HSE06 gives a Si vacancy (V_Si) near the interface of SiO2 with the polar basal faces of 4H-SiC (1.3 Å from the SiO2/4H-SiC(000-1) interface (C face, interface 2), on the SiC side, site bonded to 4 C) (remark: one site in one model; the defect moves or rebonds away from this site; this method missed its lab check) a transition level above valence band of amorphous SiO2 (+1/-1) of 4.92 eV and a transition level below conduction band of amorphous SiO2 (+1/-1) of 2.56 eV.